compound & case & theory & remark & result \\
\hline
trimethylsilylated α-cristobalite SiO$_2$(101) (2.4 OSiMe3/nm², 2.4 OH/nm²) & C atom (in C4F6; bonded to 2 F and C, and to C of the surface) of reacted hexafluorobutadiene (turned into C5H3F6 (with CH3 from the slab, on Si)), at a coverage of 0.61/nm² & r²SCAN+rVV10 & one of several forms of this termination; other products may be lower & r(C-F) 1.38 Å; bond distance R(C–C) 1.53 Å; d(C_ads–C_surf) 1.50 Å; vertical position with respect to the top non-H surface atom prior to adsorption -0.8 Å \\
gaseous bis(hexafluoroacetylacetonato)palladium (Pd(hfac)2) & C atom (bonded to 3 F and C; one of 4 alike), isolated-molecule calculation & r²SCAN+rVV10 & - & r(C-F) 1.34 Å; bond distance R(C–C) 1.54 Å \\
bare (010) surface of NiSi (space group Pnma, b < a and b < c) & C atom (bonded to F, and to 2 Si and Ni of the surface) of intact adsorbed CF, at a coverage of 0.89/nm² & r²SCAN+rVV10 & the thin slab distorts; the surface is metastable, as it has a lower form; a bond of the surface opens & r(C-F) 1.37 Å; min. C-Si bond length (to surface) 1.87 Å; maximum bond length r$_{max}$(C–Si_surf) 1.90 Å; C(adsorbate)-Ni(surface) bond distance 2.08 Å; vertical position with respect to the top non-H surface atom prior to adsorption 1.0 Å \\
Ru(0001) with 1 ML of H in fcc sites & C atom (in C4HF6; bonded to 2 F and C) of reacted hexafluorobutadiene (turned into C4HF6 (with H from the slab, on Ru)), at a coverage of 0.99/nm² & r²SCAN+rVV10 & other products may be lower & r(C-F) 1.31 Å; bond distance R(C–C) 1.35 Å; vertical position with respect to the top non-H surface atom prior to adsorption 3.2 Å \\
clean C54-TiSi$_2$(001) & C atom (in C4F3; bonded to F and C, and to Si of the surface) of reacted hexafluorobutadiene (split into C4F3 (on Si and Ti) and 3 × F (on Ti)), at a coverage of 0.64/nm² & r²SCAN+rVV10 & the thin slab distorts; the surface is metastable, as it has a lower form; other products may be lower & r(C-F) 1.35 Å; bond distance R(C–C) 1.37 Å; C(adsorbate)-Si(surface) bond distance 1.89 Å; vertical position with respect to the top non-H surface atom prior to adsorption 1.8 Å \\
bare cubic TaN(100), distorted & C atom (bonded to 3 F and C; one of 2 alike) of intact adsorbed hexafluoroacetylacetone (enol), coverage 0.65 per nm² & r²SCAN+rVV10 & the thin slab distorts; the surface is metastable, as it has a lower form & r(C-F) 1.35 Å; bond distance R(C–C) 1.51 Å; vertical position with respect to the top non-H surface atom prior to adsorption 2.6 Å \\
gaseous hexafluoroethane (C2F6) & C atom (bonded to 3 F and C; one of 2 alike), isolated-molecule calculation & r²SCAN+rVV10 & - & r(C-F) 1.33 Å; bond distance R(C–C) 1.55 Å \\